Relaxed structures from a DFT study of F on As's site in Al4Sb3As (P-43m)

They can include metastable forms and reference structures, such as a clean host or a free molecule. Learned potentials proposed many of the starting structures, and made any amorphous part.

A periodic cell (Al24As5FSb18, charge +2), relaxed in r2SCAN+rVV10:
48
Lattice="-6.0351 -6.0351 6.0351 -6.0351 6.0351 6.0351 -6.0351 0 -12.0703" pbc="T T T"
Al -7.418 1.352 -7.485
Sb -8.945 -2.944 -6.151
As -5.95 -0.009 -6.045
Sb -8.942 2.953 -6.012
Al -7.438 -1.392 -4.612
Al -10.638 1.458 -4.614
Al -4.574 1.477 -4.579
Al -10.102 -4.135 -4.172
Sb -12.099 3.178 -3.216
Sb -14.987 0.052 -3.097
Sb -12.096 -2.988 -2.991
Sb -3.087 -0.06 -3.022
Sb -9.062 0.013 -3.05
Sb -6.052 3.014 -3.023
Al -4.675 -1.491 -1.468
Al -13.412 1.503 -1.539
Al -10.634 4.561 -1.487
Al -10.58 -1.425 -1.432
Al -7.489 1.415 -1.441
Sb -9.034 -3.033 0.002
As -6.081 -0.072 0.029
F -1.103 -0.019 0.002
As -12.009 0.069 -0.048
Sb -9.057 3.013 -0.035
Al -1.656 -1.31 1.287
Al -13.425 -1.401 1.378
Al -7.524 4.621 1.402
Al -7.486 -1.542 1.539
Al -4.695 1.428 1.452
Al -10.587 1.469 1.458
Sb -9.056 -0.019 3.027
Sb -3.084 0.029 3.02
Sb -12.113 2.992 2.985
Sb -6.17 3 3.007
Sb -14.992 -0.077 3.053
Sb -6.119 -3.208 3.198
Al -10.632 -1.463 4.575
Al -4.635 -1.486 4.552
Al -13.473 1.432 4.625
Al -7.534 1.413 4.637
Al -7.695 -4.778 4.763
As -6.002 0.004 5.994
Sb -9.149 2.99 6.024
Sb -9.119 -3.024 6.098
As -12.049 -0.02 6.051
Al -7.427 -1.446 7.4
Al -10.686 1.434 7.526
Al -10.153 -1.914 10.142

A periodic cell (Al24As5FSb18), relaxed in r2SCAN+rVV10 with forces of up to 0.12 eV/Å left:
48
Lattice="-6.0351 -6.0351 6.0351 -6.0351 6.0351 6.0351 -6.0351 0 -12.0703" pbc="T T T"
Al -7.398 1.444 -7.607
Al -10.654 -1.521 -7.44
Sb -8.949 -3.047 -6.109
As -6.006 -0.009 -6.103
Sb -8.914 3.023 -6.11
As -12.058 -0.001 -6.033
Al -10.417 -5.007 -5.032
Al -10.553 1.494 -4.68
Al -13.428 -1.515 -4.574
Al -7.454 -1.443 -4.634
Al -4.596 1.438 -4.628
Sb -11.884 -3.281 -3.308
Sb -12.021 3.22 -3.264
Sb -9.033 0.015 -3.069
Sb -3.114 -0.063 -3.037
Sb -14.969 -0.023 -3.012
Al -10.587 -1.563 -1.608
Al -13.383 1.56 -1.623
Al -10.555 4.617 -1.524
Al -4.669 -1.464 -1.414
Al -7.469 1.419 -1.427
Al -16.475 -1.046 -1.049
As -12.002 -0.022 -0.147
Sb -9.039 -3.033 -0.018
F -1.349 -0.011 0.014
Sb -9.035 3.022 -0.013
As -6.053 0.008 0.12
Al -1.706 -1.322 1.318
Al -13.397 -1.472 1.408
Al -10.596 1.407 1.388
Al -7.484 -1.539 1.543
Al -7.471 4.56 1.512
Al -4.693 1.571 1.627
Sb -12.016 -3.04 3.033
Sb -14.969 -0.017 2.962
Sb -9.023 0.019 3.035
Sb -12.066 2.998 2.977
Sb -3.12 0.01 3.071
Sb -6.115 -3.212 3.208
Sb -5.974 3.274 3.307
Al -10.624 -1.417 4.605
Al -13.488 1.447 4.58
Al -7.465 1.497 4.622
Al -7.778 -4.723 4.746
Sb -9.143 -2.977 6.139
As -12.095 -0.015 6.074
Sb -9.172 2.955 6.055
Al -10.647 1.363 7.582

A periodic cell (Al24As5FSb18, charge +1, atomic moments summing to 0.2 μB), relaxed in r2SCAN+rVV10:
48
Lattice="-6.0351 -6.0351 6.0351 -6.0351 6.0351 6.0351 -6.0351 0 -12.0703" pbc="T T T"
Al -7.432 1.386 -7.508
Sb -8.945 -2.964 -6.134
As -5.976 -0.007 -6.054
Sb -8.949 2.971 -6.029
Al -7.446 -1.411 -4.607
Al -10.615 1.464 -4.619
Al -4.574 1.462 -4.596
Al -10.293 -4.404 -4.434
Sb -12.076 3.182 -3.215
Sb -14.989 0.024 -3.076
Sb -12.055 -3.044 -3.048
Sb -3.069 -0.054 -3.031
Sb -9.055 0.006 -3.046
Sb -6.028 3.005 -3.018
Al -16.421 -1.581 -1.588
Al -13.415 1.52 -1.564
Al -10.587 -1.457 -1.464
Al -4.655 -1.482 -1.463
Al -10.618 4.574 -1.484
Al -7.475 1.415 -1.438
As -12.024 0.043 -0.068
Sb -9.032 -3.03 -0.005
As -6.054 -0.049 0.041
F -1.165 -0.022 0.011
Sb -9.047 3.012 -0.03
Al -1.633 -1.324 1.294
Al -13.428 -1.432 1.392
Al -10.594 1.446 1.432
Al -7.498 4.598 1.423
Al -7.468 -1.538 1.525
Al -4.663 1.458 1.482
Sb -14.987 -0.067 3.04
Sb -9.042 -0.018 3.017
Sb -3.079 0.012 3.031
Sb -12.095 2.991 2.98
Sb -6.098 3.05 3.056
Sb -6.106 -3.196 3.18
Al -10.619 -1.455 4.581
Al -4.629 -1.491 4.574
Al -13.476 1.442 4.61
Al -7.505 1.432 4.614
Al -7.662 -4.76 4.75
As -12.053 -0.017 6.05
As -6.008 0.005 6.008
Sb -9.136 2.98 6.018
Sb -9.103 -3.017 6.092
Al -7.426 -1.463 7.427
Al -10.659 1.421 7.53

A periodic cell (Al24As5FSb18, charge -2), relaxed in r2SCAN+rVV10 with forces of up to 0.22 eV/Å left:
48
Lattice="-6.0351 -6.0351 6.0351 -6.0351 6.0351 6.0351 -6.0351 0 -12.0703" pbc="T T T"
Al -7.308 -1.352 -10.422
Sb -9.043 0.002 -8.957
Al -7.355 1.47 -7.516
Al -10.533 -1.464 -7.377
As -12.032 0.005 -6.006
As -5.982 -0.045 -6.031
Sb -8.922 2.93 -6.012
Sb -9.184 -3.178 -5.875
Al -7.512 -1.507 -4.652
Al -10.575 1.447 -4.554
Al -4.565 1.425 -4.575
Al -13.407 -1.459 -4.503
Sb -11.909 -3.22 -3.21
Sb -6.01 -3.004 -3.008
Sb -15.001 0.015 -3.027
Sb -9.014 -0.035 -2.989
Sb -2.962 0.025 -2.964
Sb -12.023 2.934 -2.895
Al -10.693 -1.526 -1.526
Al -4.528 -1.459 -1.388
Al -7.451 1.455 -1.439
Al -10.523 4.561 -1.436
Al -13.546 1.48 -1.343
Al -16.437 -1.31 -1.236
Sb -9.066 -3.005 -0.012
As -12.068 -0.05 0.017
As -5.987 0.049 0.013
Sb -8.973 3.017 0.072
Al -17.408 0.148 0.746
Al -7.469 -1.399 1.406
Al -10.613 1.425 1.448
Al -13.511 -1.469 1.51
Al -4.557 1.472 1.542
Al -7.392 4.598 1.52
Sb -15.258 0.009 2.836
Sb -5.953 -2.902 2.945
Sb -12.016 -3.009 3.053
Sb -9.003 0.043 3.05
Sb -5.903 3.128 3.166
Al -7.612 -4.222 4.469
Al -13.639 1.442 4.467
Al -10.642 -1.367 4.616
Al -7.416 1.507 4.64
F -6.419 -4.813 5.67
As -12.125 0.07 6.012
Sb -9.123 -2.881 6.126
Sb -8.929 3.099 6.146
Al -10.574 1.454 7.469

A periodic cell (Al24As5FSb18, charge -1, atomic moments summing to 0.3 μB), relaxed in r2SCAN+rVV10 with forces of up to 0.26 eV/Å left:
48
Lattice="-6.0351 -6.0351 6.0351 -6.0351 6.0351 6.0351 -6.0351 0 -12.0703" pbc="T T T"
Sb -8.999 -0.039 -9.014
Al -7.412 1.437 -7.499
Al -10.567 -1.488 -7.438
As -6.037 -0.083 -6.018
As -12.044 -0.025 -6.018
Sb -8.96 2.95 -5.993
Sb -9.216 -3.236 -5.949
Al -11.114 -5.361 -5.12
Al -7.548 -1.574 -4.606
Al -10.582 1.408 -4.564
Al -4.588 1.391 -4.57
Al -13.46 -1.487 -4.535
Al -13.229 4.719 -4.491
Sb -11.973 -3.258 -3.214
Sb -9.027 -0.058 -2.994
Sb -15.044 -0.026 -2.985
Sb -2.964 0.017 -2.96
Sb -11.991 2.966 -2.937
Al -10.665 -1.573 -1.542
Al -4.526 -1.457 -1.383
Al -13.527 1.456 -1.407
Al -7.461 1.453 -1.446
Al -10.524 4.569 -1.415
Al -16.532 -1.286 -1.136
Sb -9.078 -3.037 -0.001
As -12.058 -0.066 -0.025
As -5.998 0.052 0.012
Sb -8.973 3.016 0.073
Al -7.496 -1.392 1.386
Al -10.61 1.413 1.433
Al -13.5 -1.462 1.5
Al -7.39 4.597 1.528
Al -4.564 1.47 1.555
Sb -5.986 -2.91 2.907
Sb -15.183 0.011 2.912
Sb -12.028 -3.021 3.035
Sb -9.018 0.029 3.043
Sb -12.031 3.008 3.038
Sb -5.916 3.131 3.196
Al -7.615 -4.223 4.466
Al -13.586 1.441 4.524
Al -10.662 -1.374 4.602
Al -7.433 1.485 4.63
F -6.391 -4.746 5.671
As -12.094 0.066 6.041
Sb -9.159 -2.9 6.103
Sb -8.897 3.11 6.138
Al -10.547 1.461 7.486

A periodic cell (Al24As5FSb18, charge +1, atomic moments summing to 0.3 μB), relaxed in r2SCAN+rVV10 with forces of up to 0.17 eV/Å left:
48
Lattice="-6.0351 -6.0351 6.0351 -6.0351 6.0351 6.0351 -6.0351 0 -12.0703" pbc="T T T"
Al -7.431 1.389 -7.495
Sb -8.922 -2.942 -6.161
As -12.021 0.037 -6.066
Sb -8.946 3.005 -6.057
As -5.953 0.012 -6.047
Al -7.425 -1.399 -4.615
Al -10.581 1.492 -4.624
Al -4.551 1.481 -4.587
Al -10.138 -4.223 -4.263
Sb -12.063 3.189 -3.214
Sb -14.983 0.008 -3.062
Sb -9.037 0.016 -3.051
Sb -12.074 -3.002 -3.019
Sb -3.057 -0.056 -3.029
Al -13.399 1.509 -1.574
Al -16.491 -1.487 -1.512
Al -4.648 -1.472 -1.457
Al -10.572 -1.43 -1.453
Al -10.613 4.58 -1.474
Al -7.459 1.421 -1.439
As -12.001 0.067 -0.055
Sb -9.011 -3.015 -0.006
As -6.04 -0.035 0.045
F -1.115 0.028 0.029
Sb -9.025 3.026 -0.03
Al -1.6 -1.306 1.285
Al -13.408 -1.431 1.377
Al -10.568 1.467 1.444
Al -7.47 4.602 1.433
Al -7.45 -1.525 1.529
Al -4.65 1.475 1.486
Sb -12.05 -3.015 3.021
Sb -9.025 -0.006 3.024
Sb -3.061 0.018 3.022
Sb -12.087 3 2.985
Sb -14.959 -0.079 3.053
Sb -6.059 3.068 3.062
Sb -6.097 -3.189 3.186
Al -4.627 -1.467 4.566
Al -10.604 -1.441 4.588
Al -13.452 1.441 4.625
Al -7.485 1.46 4.604
Al -7.661 -4.755 4.75
Sb -9.113 3.001 6.02
Sb -9.087 -3.003 6.095
As -12.025 -0.001 6.068
Al -7.412 -1.43 7.414
Al -10.624 1.439 7.547

A periodic cell (Al24As5FSb18, charge +1, atomic moments summing to 0.3 μB), relaxed in r2SCAN+rVV10:
48
Lattice="-6.0351 -6.0351 6.0351 -6.0351 6.0351 6.0351 -6.0351 0 -12.0703" pbc="T T T"
Sb -9.018 0.078 -9.04
Al -10.594 -1.401 -7.498
Al -10.55 4.486 -7.508
Al -7.358 1.412 -7.434
Sb -9.001 -2.975 -6.09
Sb -8.992 2.95 -6.051
As -12.063 -0.024 -6.033
As -5.942 -0.023 -5.971
Al -10.745 -4.43 -4.763
Al -13.534 -1.416 -4.558
Al -7.448 -1.449 -4.566
Al -10.575 1.391 -4.626
Al -4.489 1.436 -4.495
Al -13.923 4.099 -4.166
Sb -12.078 -2.992 -3.012
Sb -9.025 -0.012 -3.001
Sb -11.962 2.93 -2.964
Sb -2.844 0.035 -2.862
Al -4.564 -1.427 -1.456
Al -10.576 4.627 -1.453
Al -10.594 -1.46 -1.437
Al -13.496 1.391 -1.424
Al -7.463 1.457 -1.441
Sb -9.039 -3.052 -0.006
As -12.057 -0.039 0.018
As -6.028 -0.022 -0.017
Sb -9.038 3.035 -0.004
Al -13.525 -1.472 1.442
Al -7.486 -1.461 1.423
Al -10.612 1.45 1.423
Al -4.587 1.431 1.394
Al -7.475 4.579 1.474
Sb -15.212 0.035 2.845
Sb -12.06 -3.02 3.018
Sb -5.976 -2.981 2.984
Sb -9.041 -0.004 2.99
Sb -12.037 3.012 3.014
Sb -6.006 2.981 2.993
Al -13.578 1.435 4.495
Al -10.628 -1.43 4.561
Al -7.431 1.4 4.555
Al -7.326 -4.401 4.728
As -12.143 -0.031 5.981
Sb -9.102 2.906 5.968
F -6.076 -4.844 6.058
Sb -9.069 -2.96 6.059
Al -10.693 1.37 7.447
Sb -9.076 0.011 9.06

A periodic cell (Al24As5FSb18, charge -1, atomic moments summing to 0.3 μB), relaxed in r2SCAN+rVV10 with forces of up to 0.21 eV/Å left:
48
Lattice="-6.0351 -6.0351 6.0351 -6.0351 6.0351 6.0351 -6.0351 0 -12.0703" pbc="T T T"
Al -7.228 -1.002 -10.815
Al -7.46 1.43 -7.569
Al -10.586 -1.525 -7.462
As -6.077 -0.078 -6.105
As -12.02 -0.01 -6.053
Sb -9.123 -3.205 -6
Sb -8.951 2.992 -6.046
Al -10.739 -5.263 -4.923
Al -4.674 1.411 -4.675
Al -13.411 -1.504 -4.587
Al -7.528 -1.537 -4.625
Al -10.587 1.468 -4.601
Sb -11.937 -3.256 -3.221
Sb -3.152 -0.056 -3.132
Sb -12.061 3.121 -3.131
Sb -14.98 -0.037 -3.031
Sb -9.038 -0.025 -3.037
Sb -5.988 2.989 -2.99
Al -10.636 -1.546 -1.56
Al -13.457 1.51 -1.52
Al -10.564 4.533 -1.467
Al -4.581 -1.481 -1.399
Al -7.461 1.399 -1.429
Al -16.493 -1.136 -1.107
F -1.365 0.19 -0.309
As -12.035 -0.032 -0.069
Sb -9.074 -3.03 -0.006
Sb -8.991 2.995 0.033
As -6.026 -0.006 0.083
Al -10.597 1.403 1.428
Al -13.442 -1.481 1.457
Al -7.48 -1.505 1.507
Al -7.416 4.592 1.497
Al -4.634 1.518 1.598
Sb -15.044 -0.05 2.997
Sb -3.016 -0.048 2.997
Sb -12.054 2.995 3.015
Sb -6.072 -3.139 3.118
Sb -9.009 0.028 3.056
Sb -5.945 3.221 3.249
Al -7.86 -4.561 4.534
Al -10.644 -1.386 4.605
Al -13.534 1.453 4.57
Al -7.453 1.518 4.645
Sb -9.157 -2.935 6.114
As -12.061 0.065 6.061
Sb -8.934 3.147 6.141
Al -10.533 1.472 7.523

A periodic cell (Al48As11FSb36, charge +2), relaxed in r2SCAN+rVV10:
96
Lattice="6.0351 12.0703 6.0351 6.0351 6.0351 -12.0703 -6.0351 12.0703 -6.0351" pbc="T T T"
Al 1.396 16.666 -13.536
Al 4.577 25.563 -13.497
As 0.023 12.131 -12.153
Sb 2.998 15.106 -12.117
As 0.002 18.111 -12.062
Sb 3.018 21.128 -12.073
As 6.031 24.136 -12.068
Sb 2.973 9.073 -12.027
Al 4.587 10.669 -10.661
Al 1.46 13.53 -10.654
Al 4.56 16.671 -10.654
Al -1.449 16.66 -10.621
Al 1.449 19.567 -10.619
Al 7.483 19.571 -10.616
Al 4.582 22.693 -10.619
Al 7.437 25.593 -10.616
Sb 5.976 27.325 -9.22
Sb 3.011 12.075 -9.074
Sb -2.936 12.152 -9.126
Sb 0.024 15.097 -9.074
Sb 5.974 15.07 -9.096
Sb 3.02 18.118 -9.066
Sb 9.006 18.051 -9.063
Sb 6.029 21.126 -9.053
Sb 3.015 24.152 -9.068
Sb 2.973 6.094 -9.043
Sb 5.98 9.121 -9.009
Al 4.581 25.668 -7.57
Al 4.588 7.469 -7.457
Al 1.47 10.609 -7.507
Al -1.362 13.513 -7.476
Al 4.567 13.517 -7.49
Al 7.39 16.634 -7.521
Al 1.467 16.662 -7.501
Al 4.576 19.562 -7.491
Al 1.444 22.704 -7.497
Al 7.488 22.705 -7.519
Al 7.495 10.672 -7.444
Al 10.433 19.392 -7.327
Sb 8.991 15.081 -6.099
Sb -2.922 15.171 -6.106
As 0.03 18.124 -6.065
Sb 3.018 3.02 -6.029
As 0.023 5.967 -5.983
Sb -2.935 8.992 -5.965
Sb 3.022 9.055 -6.036
As 0.065 12.082 -6.043
As 6.024 12.098 -6.028
Sb 3.021 15.101 -6.043
As 6.017 18.116 -6.042
F 10.971 18.109 -6.042
Sb 3.021 21.15 -6.049
Al 10.422 16.814 -4.753
Al 4.639 22.729 -4.672
Al 1.461 7.474 -4.592
Al 4.59 10.631 -4.591
Al -1.363 10.653 -4.613
Al 1.48 13.542 -4.576
Al 7.466 13.53 -4.573
Al -1.38 16.717 -4.575
Al 4.58 16.669 -4.595
Al 1.478 19.542 -4.619
Al 7.413 19.582 -4.571
Al -4.093 13.997 -4.131
Sb -0.06 21.082 -3.069
Sb 3.009 6.021 -3.017
Sb -3.015 6.055 -3.031
Sb 0.025 9.059 -3.027
Sb 6.03 9.061 -3.026
Sb -2.929 12.019 -2.957
Sb 3.027 12.074 -3.021
Sb 0.019 15.101 -3.011
Sb 6.023 15.106 -3.023
Sb 3.02 18.108 -3.009
Sb 5.989 21.149 -3.006
Al 1.943 22.234 -1.919
Al 1.405 4.592 -1.46
Al -1.449 7.507 -1.469
Al 4.585 7.486 -1.46
Al 1.462 10.633 -1.453
Al 4.582 13.531 -1.459
Al -1.386 13.54 -1.399
Al 7.485 16.638 -1.447
Al 1.462 16.663 -1.433
Al 4.638 19.481 -1.427
As 0.004 6.062 -0.017
Sb 3.024 9.055 -0.013
As 0.029 12.064 0.018
As 6.032 12.081 -0.018
Sb 3.026 15.085 0.009
Al 1.45 7.503 1.441
Al 4.58 10.652 1.407
Al 7.437 13.533 1.437
Al 4.591 16.581 1.524
Sb 3.016 6.044 3.005
Sb 5.984 14.93 3.179

A periodic cell (Al48As11FSb36), relaxed in r2SCAN+rVV10:
96
Lattice="6.0351 12.0703 6.0351 6.0351 6.0351 -12.0703 -6.0351 12.0703 -6.0351" pbc="T T T"
Al 1.447 16.674 -13.605
Sb 3.017 15.088 -12.158
As 0.018 18.103 -12.115
Sb 3.019 21.116 -12.109
As 6.03 24.162 -12.074
Al 1.497 13.518 -10.668
Al 4.559 16.655 -10.675
Al 1.451 19.555 -10.65
Al 4.563 22.711 -10.651
Al 4.651 10.554 -10.64
Al -1.405 16.648 -10.648
Al 7.438 19.567 -10.647
Sb 6.177 8.818 -9.32
Sb 5.96 27.32 -9.232
Sb 3.042 12.015 -9.102
Sb 5.976 15.047 -9.119
Sb 0.098 15.124 -9.082
Sb 3.027 18.119 -9.076
Sb 8.962 18.053 -9.103
Sb 0.001 21.114 -9.066
Sb 6.006 21.144 -9.068
Sb 2.995 24.151 -9.073
Sb -2.967 12.106 -9.033
Al 4.658 7.489 -7.575
Al 7.492 10.511 -7.634
Al 4.563 25.683 -7.572
Al 1.468 10.609 -7.499
Al 4.568 13.48 -7.516
Al -1.35 13.56 -7.529
Al 7.377 16.627 -7.535
Al 1.479 16.711 -7.454
Al 4.561 19.575 -7.488
Al 1.435 22.701 -7.484
Al 7.443 22.741 -7.515
Al 10.355 19.421 -7.363
Sb 3.058 9.014 -6.096
As 6.034 11.982 -6.134
Sb 8.947 15.041 -6.109
Sb 3.03 15.078 -6.052
F 10.695 18.098 -6.052
As 6.011 24.215 -6.089
Sb 3.001 3.018 -6.015
Sb -2.962 9.076 -6.007
As 0.04 12.064 -6.047
Sb -2.929 15.076 -6.049
As 6 18.108 -6.049
As 0.045 18.175 -5.973
Sb 3.006 21.151 -6.023
Sb 8.961 21.173 -6.01
Al -4.434 13.13 -4.999
Al 10.351 16.785 -4.746
Al 1.513 7.431 -4.613
Al -1.341 10.576 -4.554
Al 4.591 10.593 -4.625
Al 1.469 13.513 -4.594
Al 7.424 13.454 -4.633
Al -1.402 16.671 -4.583
Al 4.565 16.658 -4.59
Al 7.403 19.579 -4.577
Al 4.585 22.737 -4.611
Al 1.443 19.688 -4.457
Sb -2.948 12.05 -3.063
Sb 3.049 5.982 -3.016
Sb -3.031 6.063 -3.03
Sb 0.111 9.006 -3.007
Sb 3.045 12.058 -3.037
Sb 0.04 15.095 -3.016
Sb 6.016 15.061 -3.042
Sb -2.983 18.12 -3.037
Sb 3.019 18.122 -3.004
Sb 8.967 18.149 -2.99
Sb 5.986 21.146 -3.005
Sb 0.118 21.363 -2.77
Al -1.405 7.466 -1.472
Al -1.429 13.523 -1.478
Al -1.412 19.605 -1.47
Al 1.471 4.519 -1.445
Al 4.604 7.467 -1.441
Al 1.509 10.613 -1.431
Al 4.583 13.506 -1.442
Al 7.451 16.619 -1.439
Al 1.457 16.675 -1.431
Al 4.593 19.535 -1.415
Al 1.59 23.086 -1.058
As 0.027 6 -0.023
Sb 3.079 9.05 0.037
As 0.002 12.057 -0.032
As 6.038 12.074 0.017
Sb 3.016 15.082 0.009
As 6.026 18.049 0.046
Al 1.463 7.467 1.422
Al 1.439 19.604 1.426
Al 4.647 10.612 1.513
Al 7.476 13.506 1.493
Al 4.58 16.584 1.533
Sb 5.968 14.931 3.174

A periodic cell (Al48As11FSb36, charge +1, atomic moments summing to 0.2 μB), relaxed in r2SCAN+rVV10:
96
Lattice="6.0351 12.0703 6.0351 6.0351 6.0351 -12.0703 -6.0351 12.0703 -6.0351" pbc="T T T"
Al 1.41 16.665 -13.548
As 0.014 12.129 -12.139
Sb 3.005 15.097 -12.122
As 0.003 18.114 -12.076
Sb 3.022 21.119 -12.077
Sb 2.969 9.071 -12.035
Al 1.467 13.527 -10.653
Al 4.564 16.663 -10.654
Al 4.594 10.637 -10.646
Al -1.439 16.658 -10.628
Al 1.451 19.56 -10.623
Al 4.584 22.697 -10.629
Al 7.461 25.607 -10.623
Sb 5.978 27.309 -9.209
Sb 6.027 9.05 -9.073
Sb -2.951 12.109 -9.098
Sb 3.015 12.062 -9.072
Sb 0.037 15.103 -9.075
Sb 5.985 15.066 -9.095
Sb 3.023 18.114 -9.065
Sb 9.012 18.051 -9.066
Sb 6.032 21.126 -9.062
Sb 3.016 24.15 -9.067
Sb 2.97 6.075 -9.039
Al 4.583 25.666 -7.563
Al 4.592 7.478 -7.483
Al 1.456 10.614 -7.499
Al 7.5 10.626 -7.488
Al -1.382 13.521 -7.505
Al 4.572 13.508 -7.494
Al 7.405 16.631 -7.517
Al 1.466 16.67 -7.489
Al 4.58 19.562 -7.491
Al 1.45 22.7 -7.488
Al 7.479 22.707 -7.511
Al 10.446 19.402 -7.336
As 6.03 12.063 -6.056
Sb 8.998 15.069 -6.093
Sb -2.922 15.157 -6.097
Sb 3.015 3.017 -6.025
As 0.017 5.972 -5.986
Sb -2.948 9.01 -5.994
Sb 3.024 9.052 -6.046
As 0.037 12.077 -6.042
Sb 3.022 15.091 -6.044
As 0.036 18.133 -6.037
As 6.018 18.109 -6.041
F 10.89 18.111 -6.029
Sb 3.026 21.142 -6.04
Al 10.437 16.802 -4.747
Al 1.472 7.464 -4.594
Al -1.378 10.618 -4.597
Al 4.592 10.619 -4.596
Al 1.469 13.527 -4.584
Al 7.465 13.507 -4.592
Al -1.388 16.699 -4.572
Al 4.584 16.656 -4.591
Al 1.476 19.574 -4.577
Al 7.42 19.576 -4.569
Al 4.625 22.722 -4.648
Al -4.274 13.722 -4.408
Sb -3.02 6.05 -3.026
Sb 3.02 6.013 -3.016
Sb 0.043 9.045 -3.02
Sb 6.036 9.055 -3.021
Sb -2.935 12.022 -2.975
Sb 3.03 12.068 -3.024
Sb 0.025 15.095 -3.01
Sb 6.029 15.083 -3.025
Sb -3.011 18.11 -3.029
Sb 3.028 18.107 -3.012
Sb 0.008 21.143 -2.997
Sb 5.992 21.143 -3.005
Al 1.421 4.577 -1.458
Al -1.438 7.492 -1.468
Al 4.592 7.476 -1.452
Al 4.589 13.515 -1.451
Al 1.668 22.59 -1.549
Al 1.473 10.624 -1.446
Al -1.399 13.533 -1.419
Al 7.479 16.63 -1.443
Al 1.466 16.666 -1.434
Al -1.441 19.547 -1.449
Al 4.625 19.498 -1.427
As 0.006 6.043 -0.011
Sb 3.036 9.049 0
As 0.024 12.06 0.01
As 6.04 12.074 -0.001
Sb 3.03 15.082 0.008
As 0.002 18.107 0.001
Al 1.454 7.489 1.439
Al 4.603 10.623 1.441
Al 1.451 13.526 1.45
Al 7.463 13.519 1.461
Al 4.593 16.586 1.523
Sb 5.985 14.939 3.166

A periodic cell (Al48As11FSb36, charge -2), relaxed in r2SCAN+rVV10 with forces of up to 0.13 eV/Å left:
96
Lattice="6.0351 12.0703 6.0351 6.0351 6.0351 -12.0703 -6.0351 12.0703 -6.0351" pbc="T T T"
Al 0.651 18.217 -17.416
Sb 2.769 18.139 -15.327
Sb 3.017 12.082 -15.075
Sb 3.024 24.132 -15.07
Sb -0.006 15.004 -14.993
Al 4.419 19.51 -13.673
Al 4.61 13.501 -13.484
Al 1.488 16.653 -13.544
Al 4.583 25.638 -13.507
F 5.622 7.247 -12.465
Sb 3.037 15.088 -12.054
As -0.008 18.108 -12.107
As 5.96 18.129 -12.135
Sb 2.966 21.119 -12.128
As 6.023 24.149 -12.068
Sb 2.919 9.175 -12.009
As 6.048 12.042 -12.046
As -0.01 12.08 -12.044
Al 7.434 19.553 -10.656
Al 4.549 22.679 -10.668
Al 1.454 13.532 -10.602
Al 7.49 13.504 -10.603
Al -1.431 16.68 -10.626
Al 4.6 16.664 -10.612
Al 1.428 19.547 -10.648
Al 7.48 25.6 -10.613
Al 4.653 10.578 -10.524
Sb 6.182 8.845 -9.249
Sb -2.947 12.091 -9.063
Sb 3.01 18.119 -9.054
Sb 6.008 21.138 -9.068
Sb 3.001 24.132 -9.066
Sb 2.981 6.054 -8.969
Sb -0.001 9.061 -9.041
Sb 3.022 12.071 -9.04
Sb 0.002 15.11 -9.04
Sb 6.072 15.114 -9.027
Sb 9.053 18.155 -9.037
Al 7.382 10.548 -7.596
Al 10.469 19.91 -7.622
Al 4.627 7.578 -7.528
Al 1.435 10.645 -7.455
Al 4.585 13.536 -7.479
Al 1.431 16.692 -7.466
Al 4.577 19.561 -7.479
Al 1.438 22.693 -7.481
Al 7.429 22.745 -7.493
Al -1.497 13.617 -7.428
Al 7.528 16.671 -7.429
Al 4.557 25.546 -7.442
As 6.053 12.078 -6.06
Sb 3.015 3.023 -6.022
As 0.011 6.042 -6.028
Sb -2.935 8.971 -6.028
Sb 3.021 9.071 -6.025
As -0.043 12.073 -6.028
Sb 2.999 15.095 -6.031
As -0.029 18.123 -6.003
As 6.028 18.114 -6.022
Sb 3.005 21.123 -6.021
Sb -3.208 14.893 -5.87
Sb 9.156 15.188 -5.942
Al -1.56 16.594 -4.676
Al 1.458 7.496 -4.569
Al 4.592 10.652 -4.592
Al 1.412 13.516 -4.59
Al 7.514 13.551 -4.621
Al 4.572 16.656 -4.582
Al 7.483 19.544 -4.559
Al 4.599 22.693 -4.587
Al -1.483 10.618 -4.536
Al 1.406 19.595 -4.538
Al 10.76 16.771 -4.395
Sb 0.05 3.139 -3.099
Sb -0.068 15.086 -3.051
Sb 3.021 6.036 -3.002
Sb 0.007 9.053 -2.986
Sb 6.029 9.058 -3.022
Sb 3.005 12.081 -3.014
Sb 6.035 15.082 -3.021
Sb 2.992 18.098 -3.018
Sb 0.081 21.228 -2.892
Al 1.393 16.643 -1.467
Al 4.617 19.512 -1.462
Al 1.539 4.542 -1.367
Al 4.58 7.501 -1.436
Al 1.449 10.628 -1.422
Al 4.577 13.523 -1.445
Al 7.463 16.652 -1.421
Al 1.62 22.818 -1.278
As 6.033 12.081 0.011
Sb 2.99 15.098 -0.01
Sb 3.033 9.079 0.052
Al 4.563 16.707 1.411
Al 4.628 10.636 1.511
Al 7.501 13.507 1.466
